Simulation summary

Calculations on (H3O)NO3 (R-3) with the Bethe-Salpeter equation for an X-ray absorption spectrum (on r²SCAN's bands) yield a Bethe–Salpeter N 1s photoabsorption cross section at the lowest-energy peak of 7.30 Mb.
Calculations on Si2ON2 (Cmc21) with the Bethe-Salpeter equation for an X-ray absorption spectrum (on r²SCAN's bands) yield a Bethe–Salpeter N 1s photoabsorption cross section at the lowest-energy peak of 3.84 Mb.
Calculations on NHF6 (R3m) with the Bethe-Salpeter equation for an X-ray absorption spectrum (on r²SCAN's bands) yield a Bethe–Salpeter N 1s photoabsorption cross section at the lowest-energy peak of 28.59 Mb.
With the Bethe-Salpeter equation for an X-ray absorption spectrum (on r²SCAN's bands), we obtain for CaAl<sub>3</sub>(NO<sub>2</sub>)F<sub>12</sub> (R-3m) a Bethe–Salpeter N 1s photoabsorption cross section at the lowest-energy peak of 15.47 Mb.
Calculations on (NF<sub>3</sub>)(CF<sub>4</sub>) (R3m) with the Bethe-Salpeter equation for an X-ray absorption spectrum (on r²SCAN's bands) yield a Bethe–Salpeter N 1s photoabsorption cross section at the lowest-energy peak of 24.8 Mb.
Calculations on SiNF<sub>7</sub> (R3m) with the Bethe-Salpeter equation for an X-ray absorption spectrum (on r²SCAN's bands) yield a Bethe–Salpeter N 1s photoabsorption cross section at the lowest-energy peak of 24.88 Mb.
With the Bethe-Salpeter equation for an X-ray absorption spectrum (on r²SCAN's bands), we obtain for MoNOF<sub>7</sub> (Cm) a Bethe–Salpeter N 1s photoabsorption cross section at the lowest-energy peak of 8.16 Mb.
With the Bethe-Salpeter equation for an X-ray absorption spectrum (on r²SCAN's bands), we obtain for Mo(PO<sub>4</sub>)N (P4/n) a Bethe–Salpeter N 1s photoabsorption cross section at the lowest-energy peak of 7.63 Mb.
With the Bethe-Salpeter equation for an X-ray absorption spectrum (on r²SCAN's bands), we obtain for gamma-Si<sub>3</sub>N<sub>4</sub> (Fd-3m) a Bethe–Salpeter N 1s photoabsorption cross section at the lowest-energy peak of 1.42 Mb.
Calculations on Al<sub>9</sub>O<sub>12</sub>(NO<sub>2</sub>)F<sub>2</sub> (P-1) with the Bethe-Salpeter equation for an X-ray absorption spectrum (on r²SCAN's bands) yield a Bethe–Salpeter N 1s photoabsorption cross section at the lowest-energy peak of 7.61 Mb.
With the Bethe-Salpeter equation for an X-ray absorption spectrum (on r²SCAN's bands), we obtain for Zn(NO<sub>2</sub>)F<sub>3</sub> (P6<sub>3</sub>/m) a Bethe–Salpeter N 1s photoabsorption cross section at the lowest-energy peak of 15.52 Mb.
Calculations on CuSi<sub>4</sub>O<sub>8</sub>N<sub>2</sub>Cl (P2<sub>1</sub>/m) (element: N) with the Bethe-Salpeter equation for an X-ray absorption spectrum (on r²SCAN's bands) yield a Bethe–Salpeter N 1s photoabsorption cross section at the lowest-energy peak of 7.96 Mb.
Calculations on Zn(NO3)2 (R-3) with the Bethe-Salpeter equation for an X-ray absorption spectrum (on r²SCAN's bands) yield a Bethe–Salpeter N 1s photoabsorption cross section at the lowest-energy peak of 7.15 Mb.
With the Bethe-Salpeter equation for an X-ray absorption spectrum (on r²SCAN's bands), we obtain for MoNO<sub>2</sub>F<sub>5</sub> (P1) a Bethe–Salpeter N 1s photoabsorption cross section at the lowest-energy peak of 9.31 Mb.
Calculations on Ga3N2O2F11 (C2/m) with the Bethe-Salpeter equation for an X-ray absorption spectrum (on r²SCAN's bands) yield a Bethe–Salpeter N 1s photoabsorption cross section at the lowest-energy peak of 16.09 Mb.